Simulation summary

When SbI3Br2Cl6 (space group P-1) is calculated with r2SCAN+D4, the calculated min. direct gap is 1.40 eV.